DFT results

rhombohedral LiCuHfBr$_{6}$ (R3) / PBEsol (remark: doubtful: the cell and its end members may not have kept one structure) / energy of mixing from Cu2HfBr6 and Li2HfBr6 in the R-3 structure 5.284 meV/atom